compound & space group & system & functional & density of states within about 0.2 eV of the Fermi energy [states/eV per atom] & spin polarization P close to the Fermi level [%] & max. atomic spin moment m_s [μB] & elastic strain energy [meV/atom] & uniaxial stress (tension positive) [GPa] \\
\hline
Mn₆InGaC₂ & Fm-3m & +2% strain along [001], no Poisson relaxation & DFT-PBEsol & 0.834 & -39.39 & 1.363 & 5.963 & 8.179 \\